First-principles data

Q: What does harmonic transition-state theory on RPBE//rev-vdW-DF2 give for the reaction cyclo[CH(SiCl)CHCHCHCH]* → cyclo[CH(Si)CHCHCHCH]* + Cl* on Sc/Si-terminated ScSi(010) (axes c < a < b)?
A: The log₁₀ of the forward rate constant kf (s⁻¹) at 200 °C is 12.5, the log₁₀ of the forward rate constant kf (s⁻¹) at 300 °C is 12.4, the log₁₀ of the forward rate constant kf (s⁻¹) at 400 °C is 12.4 and the log10 kb (s⁻¹ per site, unit coverages) at 300 °C is -2.1.

Q: What does rev-vdW-DF2 on r2SCAN+rVV10 geometries give for one Ar guest atom on free-standing monolayer 1H-WSe2 with a top-and-bottom pair of V_Se (closest possible) (remark: r2SCAN+rVV10 missed its lab check on the few such cases measured; bonds of the sheet break open; new bonds form within the sheet; partly strain, at r2SCAN+rVV10's lattice constant)?
A: The ΔE (free gas → permeation TS) is 5.55 eV and the ΔE‡ for passage through the sheet from the physisorption well is 5.69 eV.

Q: What does rev-vdW-DF2 give for the band of the symmetric C-H stretch of CH3 bonded to C (4 modes per cell) at the reacting site after the step O-SiMe3* + [AlMe2(OiPr)]2 → O-Al2Me3(OiPr)2* + SiMe4 (earlier: SiMe3(NMe2) binds at O-H and loses NMe2 as HNMe2) on α-cristobalite SiO2(101) surface with 4.9 single silanol groups per nm² (1.6 nm² cell) (remark: not checked against measurements; the product may have lower forms)?
A: The out-of-plane IR intensity per cell is 16 km/mol.

Q: What does rev-vdW-DF2 give for the reaction Ru(CH2CHCHCH2)(PhEt)* → Ru(CH2CHCCH2)(PhEt)* + H* on Ru(10-15) precovered with 1.2 PhEt per nm² (1.69 nm² cell, PhEt: ethylbenzene)?
A: The C-H separation at the saddle point for the dissociating bond is 1.61 Å, the magnitude of the TS imaginary frequency with the slab atoms held fixed is 804 1/cm, the net Bader charge on the adsorbate in the activated complex is -0.94 e and the zero-point energy contribution to the forward activation barrier is -0.14 eV.

Task: estimate the HISS result for rhenium incorporated on the aluminum sublattice in aluminium nitride (net spin 1 μB at charge -1 and 0 μB at charge -2, in a metastable form at charge -1) (remark: a lower electronic state was found; such values missed their lab check).
Answer: Franck–Condon shift dFC in charge state -1, from the geometry of charge state -2 0.94 eV, Huang–Rhys factor in charge state -1, starting from the geometry of charge state -2 32, effective phonon frequency ħΩ for charge state -1 in the -1/-2 configuration coordinate diagram 25 meV, Franck–Condon shift dFC in charge state -2, from the geometry of charge state -1 0.98 eV, Huang–Rhys factor in charge state -2, starting from the geometry of charge state -1 32 and effective phonon frequency ħΩ for charge state -2 in the -1/-2 configuration coordinate diagram 26 meV

Task: estimate the B2GP-PLYP-D3(BJ)//ωB97X-D3(BJ) result for the gas-phase dissociative electron attachment e⁻ + MoO2(NH2)(iPr-amd) → MoO(NH2)(iPr-amd)⁻ + O (iPr-amd: N,N'-diisopropylacetamidinato) (remark: not checked against measurements).
Answer: minimum energy thermochemically required for the reaction at 0 K 6.01 eV

Q: What does HSE06 band edges on the r2SCAN+rVV10 line-up give for a T-phase (P4mm) BaTiO3 (001) layer between two grounded Pt (001) contacts (17 cation planes thick, ending in TiO2, fcc Pt strained to fit the film, abrupt single-domain model, with Hf in place of all the outermost cations at its top interface, polarized toward the top interface) (remark: this method missed its lab check)?
A: The Φn (P pointing away from the interface) is 0.75 eV, the electron barrier height for polarization directed toward the interface is 1.02 eV, the hole Schottky barrier height with polarization pointing away from the interface is 2.59 eV and the φBp at the interface where P points from the film into the electrode is 2.32 eV.

Task: estimate the RPBE//rev-vdW-DF2 result for the reaction I2* → 2 I* on Mo/Si-terminated tetragonal MoSi2(110) (remark: no saddle, as the path falls straight to the products; a reactant or product has no intact minimum).
Answer: barrier along the proposed path, relative to the gas-phase reactant -1.02 eV

Task: estimate the HSE result for a near-interface V_Ge at pseudomorphic Ge on the (001) face of Si (2.2 Å into the Ge from interface 1, at a site bonded to 4 Ge) (remark: one site in one model).
Answer: M_tot (spin) for charge state -2 0.00 Bohr magnetons and closest Ge–Ge distance across the vacancy at charge -2 2.74 Å

Task: estimate the RPBE//rev-vdW-DF2 result for Al(CH3CH(CH2)CH3)2 adsorbed on Al/Cu-terminated θ-CuAl2(101) (remark: the same calculation in rev-vdW-DF2 missed its lab check).
Answer: formation energy relative to Al(s), CH4(g) and H2(g) 6.27 eV

Q: What does r²SCAN give for osmium hopping between interstitial positions in rhodium monosilicide (Pnma) (axes b < a < c) (remark: not checked against measurements)?
A: The migration barrier Em (∥ [010]) is 1.60 eV, the Em in the (001) plane is 2.48 eV, the barrier to long-range 3D migration is 2.54 eV, the dissolution energy of Os at the rate-limiting saddle point (reference: bulk osmium) is 5.19 eV, the true interstitial energy above the ground-state configuration on a host lattice site is 0.54 eV and the interstitial migration energy Em along a path that never takes a substitutional site is 1.83 eV.

Task: estimate the r2SCAN on r2SCAN+rVV10 geometries result for a surface O atom (bonded to H and Hf, and to Ru of the adsorbate; 0.1 Å above the adsorbate-free surface's top heavy atom) beside the adsorbed product of the step Ru(dmbd)(CO)3 → Ru(dmbd)(CO)2* + CO (dmbd = 2,3-dimethylbutadiene) on hydroxylated (-111) face of monoclinic-phase HfO2 bearing 2.3 terminal and 2.3 bridging OH groups per square nanometer (coverage 0.76 per nm²) (remark: the product may have lower forms).
Answer: ground-state Bader charge of O -1.29 e and Bader charge on O in the core-hole state, including the charge of the hole -0.85 e